DFT results

DFT (r2SCAN) gives Y2Ga3Sn3 in Pmmm (remark: metallic, and in good metals electrons carry most of the heat) a Pugh's ratio B/G of 2.44, a vl of 3.90 km/s, a transverse elastic wave velocity vt of 2.01 km/s, an average speed of sound of 2.25 km/s, a Debye temp. of 237 K and an amorphous limit of the lattice thermal conductivity of 0.55 W/(m·K).